According to PET-MAD-S 1.6+D3(BJ) (machine-learned potential), Cu$_2$TeBr$_6$ (#148) has a volume of 28 Å3/atom. At the LDA+U level, Sr$_2$La$_2$CoTe$_2$O$_{12}$ (#148) shows a hole effective mass (harmonic mean over directions) of 4.383 m_e and a maximum local spin moment of 2.746 μB.